intermetallic AgCd₅ (#140) by DFT-r2SCAN (remark: doubtful: the cell is unstable against strain in DFT) -> elastic stiffness c11 54.38 GPa, elastic stiffness c12 69.00 GPa, elastic stiffness c13 38.22 GPa, elastic stiffness c33 132.4 GPa, elastic stiffness c44 22.31 GPa
intermetallic Co₃Ga₂In₂ (#166), +1.5% biaxial strain parallel to (101̄0), zero out-of-plane strain by DFT-PBEsol -> electronic DOS in a window of about ±0.2 eV centered on the Fermi energy 0.884 states/eV per atom, strain energy 6.173 meV atom⁻¹, ⟨σ∥⟩ (tension positive) 4.481 GPa